crystal & system & theory & remark & result \\
\hline
bare monoclinic WO3(001) & ordered monolayer of the thiol C7H8S (R-SH → RS* + H*, R = benzyl, H* on a surface anion), 3.69 molecules per nm², 2 per cell & r2SCAN+rVV10 on rev-vdW-DF2 geometries & not checked against measurements; protons moved, so the layer isn't quite the equation's product & reaction energy per molecule (from the uncoated surface and the gas, negative if favourable) -1.43 eV \\
uncoated rutile-phase SnO2(110) & ordered monolayer of the sulfonic acid C4H10O3S (R-SO3H → RSO3* + H*, R = butyl, H* on a surface anion), areal density 2.33 nm⁻², 1-molecule supercell & r2SCAN+rVV10 on rev-vdW-DF2 geometries & not checked against measurements; sensitive to the slab's thickness & reaction energy per molecule (from the uncoated surface and the gas, negative if favourable) -3.74 eV \\
uncoated rutile-phase TiO2(110) & ordered monolayer of the phosphonic acid C11H25O3P (R-PO(OH)2 → RPO3H* + H*, R = undecyl, H* on a surface anion), areal density 2.61 nm⁻², 1-molecule supercell & rev-vdW-DF2 & not checked against measurements; sensitive to the slab's thickness & reaction energy per molecule (from the uncoated surface and the gas, negative if favourable) -3.38 eV; reaction energy per area (from the uncoated surface and the gas, negative if favourable) -8.8 eV/nm² \\
bare θ-TaN(0001), ending in Ta & ordered monolayer of the phosphonic acid C4H11O3P (R-PO(OH)2 → RPO3H* + ½ H2, R = butyl), 3.36 molecules per nm², 1 per cell & optB88-vdW on rev-vdW-DF2 geometries & not checked against measurements; the uncoated surface has a lower, rebuilt form; a packing that reacted further is lower, so the layer may not last & reaction energy per molecule (from the uncoated surface and the gas, negative if favourable) -3.47 eV \\